DFT results

Formula; Space group; Case; Functional; Shortest N-Ru distance [Å]
elemental ruthenium; P6₃/mmc; Si_Ru-N_i pair, 96-site supercell, pair separation 3.39 Å, 3 common host neighbors, N coordinated by 6 Ru; r2SCAN meta-GGA; 1.99